compound	symmetry	system	method	computed bandgap [eV]
Ga₃Fe₁₃	Amm2	external pressure of 2.5 GPa	TASK	0.00